Calculated properties

Within LDA, Pca2₁ Hf₀.₅Zr₀.₅O₂ with 6.25% Y on cation sites, compensated by vacancies on 1.56% of O sites (coherently strained (001) film, 0% biaxial, disorder represented by one Hf₁₅Zr₁₅Y₂O₆₃ quasirandom cell, single ferroelectric domain, 1-axis long, 3-axis parallel to the fluorite-referenced polarization) (remark: not checked against measurements) is found to have an elastic stiffness coefficient c44 (Voigt notation) of 85 GPa, an elastic stiffness coefficient c55 (Voigt notation) of 85 GPa and an elastic stiffness coefficient c66 (Voigt notation) of 121 GPa.
A P interstitial defect in Al₃Sc (scandium trialuminide) [Pm-3m, No. 221] (most favorable site, P coordination: 5 Al + 4 Sc, host Al off-lattice, referenced to PH₃ with H₂ as product) was studied in RPBE on rescaled r2SCAN geometries (remark: not checked against measurements), where its E_sol (no ZPE) equals 1.96 eV and its zero-point-corrected dissolution energy (zero-point term from r²SCAN) equals 1.78 eV.
Within transition-state theory on r2SCAN+rVV10, the reaction Ru(tmm)(CO)3 → Ru(tmm)(CO)2* + CO (Ru(tmm)(CO)3 = tricarbonyl(trimethylenemethane)ruthenium) at a full inhibitor layer of pivalic acid (bound by tBuCOOH + OH* → C5H9O2* + H2O; 2.8 per nm²) on amorphous SiO2 with 4.1 OH per nm² (1.45 nm² cell, gas at 10 Pa) (remark: not checked against measurements; one patch of a glass that a learned potential made; the slab has a lower form; with estimated vibrations) is found to have a log10 of the prefactor of the reaction from the adsorbed state in s⁻¹ at 250 °C of 11.9 and a lg(k/s⁻¹) for the reaction starting from the adsorbed state, 250 °C of -12.8.
A Zn atom (bonded to 4 O; 3.76 Å from the defect) at an O vacancy (charge 0; the missing O was bonded to 2 In and 1 Ga; nearest metals Ga at 1.4 Å, In at 1.7 Å, In at 2.3 Å, Ga at 3.3 Å and Zn at 3.8 Å) in low-density a-InGaZnO₄ (ρ = 4.75 g/cm³) was studied in HSE06 on r2SCAN geometries (remark: such values missed their lab check; a learned potential made the glass), where its ⁶⁷Zn quadrupolar coupling constant C_Q equals -28.4 MHz.
Within rev-vdW-DF2, a layer of O adatoms on the Si-terminated HfSi(210) surface (b < c < a setting) (surface cell area 1.07 nm²) is found to have a work function for an areal density of 7.5 adsorbates per nm² of 5.08 eV, a mean Bader charge per adsorbate at 7.5 per nm² of -1.44 e, a work function for an areal density of 9.4 adsorbates per nm² of 5.36 eV, a mean Bader charge per adsorbate at 9.4 per nm² of -1.44 e, a work function for an areal density of 11.2 adsorbates per nm² of 5.45 eV and a mean Bader charge per adsorbate at 11.2 per nm² of -1.44 e.
CHC(CH)N adsorbed on Si-terminated CoSi2(111) was studied in optB88-vdW//rev-vdW-DF2 (remark: the same calculation in rev-vdW-DF2 missed its lab check), where its formation energy relative to CH₄(g), NH₃(g) and H₂(g) equals 4.40 eV.
SiH3(NMe2) adsorbed on Si(100)-(2×1), with one Cl on each dimer atom (molecular adsorption, coverage 0.85 nm⁻²) was studied in r2SCAN+rVV10, where its distortion energy of the surface on adsorption equals 0.00 eV, its ΔE_def of the adsorbate equals 0.00 eV, its E_int between the deformed adsorbate and surface equals -0.31 eV and its nonlocal dispersion contribution to the adsorption energy equals -0.21 eV.
An O atom (bonded to 2 In and 2 Ga; 2.49 Å from the defect) at an O vacancy holding one H (charge -1; as H on metal; the missing O was bonded to 2 Ga and 1 Zn; nearest metals Ga at 1.7 Å, Ga at 1.9 Å, Zn at 2.4 Å, Ga at 2.6 Å and Ga at 3.7 Å) in amorphous In-Ga-Zn oxide (In:Ga:Zn = 2:1:1) was studied in r²SCAN (remark: not checked against measurements; a learned potential made the glass; the structure isn't a minimum in HSE06; metals trap two of the electrons, and in HSE06 such forms are almost never as stable as charge +1; without the cell's charged background, about 0.2 eV higher per unit of positive charge; with the core hole its sign may differ), where its O 1s BE shift (initial state only) vs. mean O BE of the defect-free film equals 0.70 eV and its O 1s BE shift (initial state only, same atom, defective minus pristine) equals -0.19 eV.
the reaction Mo(C6H6)(CO)3* + O* → Mo(cyclo[CCHCHCHCHCH])(CO)3* + OH* on Mo(110) was studied in optB88-vdW//rev-vdW-DF2 (remark: the same calculation in rev-vdW-DF2 missed its lab check), where its transition-state energy relative to the separately adsorbed reactants equals 2.55 eV.
One NH3 molecule in hydrogenated amorphous silicon carbon nitride (SiCN:H) with 39 at.% H (model composition Si₃₆N₂₂C₂₈H₅₄) (one amorphous cell, at the diffusion path's bottleneck, nearest atom 1.9 Å from its center in the gas-free matrix, minimum penetrant–matrix distance N–H 2.02 Å) was studied in r2SCAN+rVV10 (remark: the glass is a bond-switching model), where its length of the diffusive jump over the energy barrier equals 4.6 angstrom, its greatest start-to-end displacement of an atom of the glass matrix in the activated hop equals 2.1 angstrom, its energy barrier for that single jump from its higher-energy side at coarser settings equals 0.34 eV and its ΔE‡ for that one hop from the deeper to the shallower site (coarser settings) equals 0.37 eV.
Within r2SCAN-D4//ωB97X-D3(BJ), the ZnCl₂ + ZnCl₂ fragmentation channel of gas-phase (ZnCl₂)2 (remark: not checked against measurements) is found to have a ΔE_diss(0 K) of 0.95 eV.
Within ωB97X-D3(BJ), gaseous SnBr3⁻ (singlet, anion of: tin tribromide) is found to have a Sn partial atomic charge (Hirshfeld) of 0.13 e and a Hirshfeld (stockholder) charge of each Br atom of -0.38 e.
Within rev-vdW-DF2, CH₃CH₂C* → CH₃CHC* + H* on Ir(111) (remark: this method missed its lab check) is found to have an energy barrier for the surface reaction from the adsorbed initial state of 0.79 eV.
Tetrakis(dimethylamido)hafnium adsorbed on a full inhibitor layer of 3-hexyne (bound by hexyne → C6H9* + H*; 2.6 per nm²) on pristine C54-TiSi₂(001) (1.57 nm² supercell) was studied in rev-vdW-DF2//r2SCAN+rVV10 (remark: not checked against measurements; the slab has a lower form), where its molecular E_ads, negative for exothermic adsorption equals -0.54 eV.
Within harmonic transition-state theory on rev-vdW-DF2, the loss of one H atom from adsorbed Hf(NH₂)I₄ to the Hf/N-terminated HfN(100) surface, leaving Hf(NH)I₄* and H* (remark: this method missed its lab check on barriers; the program warned about an electronic state) is found to have a log10(k1/s⁻¹), forward step, T = 200 °C of 0.5, a log10(k1/s⁻¹), forward step, T = 300 °C of 2.7, a log10(k1/s⁻¹), forward step, T = 400 °C of 4.2 and a log10 of the backward rate constant in site⁻¹ s⁻¹ at 300 °C and unit coverages of -1.1.
the gas-phase dissociative ionization e⁻ + SiF3(OiPr) → SiF2(OiPr) + F⁺ + 2 e⁻ was studied in CCSD(T)//ωB97X-D3(BJ) (remark: not checked against measurements), where its thermochemical threshold at 0 K equals 24.43 eV.